Task: estimate the LDA result for potassium metazirconate (K₂ZrO₃) (space group #62) (sheared by +4.5% between the [001] and [010] axes).
Answer: calculated energy gap 3.62 eV